1. the gas-phase ligand exchange Al(CH3)2Cl + SiH2I2 → Al(CH3)2I + SiH2ClI: PW6B95-D3(BJ)//ωB97X-D3(BJ) (remark: not checked against measurements) 298 K reaction enthalpy 0.7 kJ mol⁻¹
2. HfC (space group Fm-3m), dissolved Li, rich limits set by the pure elements or spontaneous vacancies, ignoring other compounds: PBEsol on r²SCAN geometries (remark: not checked against measurements) Q<sub>int</sub> (equilibrium, Hf-rich, from the most stable site) 1.61 eV, Q<sub>int</sub> (equilibrium, C-rich, from the most stable site) 1.61 eV